DFT results

Q: What does r2SCAN+U give for Ba3MnO5 in I4/mcm, No. 140?
A: The modulus of rigidity (G) is 36.4 GPa, the modulus of elasticity is 94.6 GPa, the lateral contraction ratio ν is 0.30, the volumetric mass density is 5.83 g/cm^3, the K is 78.3 GPa and the universal anisotropy factor AU is 0.10.

Task: estimate the r2SCAN result for Zr6RuSn2 in P-62m, No. 189.
Answer: bulk elastic modulus 115 GPa

Task: estimate the r2SCAN shifted to the HSE06 gap result for double perovskite Ba2MgUO6.
Answer: threshold energy for direct absorption of 10 per micrometer 4.83 eV, direct optical absorption coefficient α at λ = 589 nm 0.00 per μm and theoretical maximum power conversion efficiency of a 0.5 μm thick solar cell from direct absorption 0.0 %

Task: estimate the r2SCAN+U result for CaMn4O8 in R-3m, No. 166.
Answer: CIELAB lightness 49, CIELAB a* 2, b* coordinate in CIELAB colour space -12 and colour coordinate C* (CIELAB) 13